First-principles data

Crystal  Symmetry  System  Method  Energy of substitution [eV]
HfCu2  I4/mmm  Mn substituting for Hf, 1 in 9  GGA-PBEsol  1.04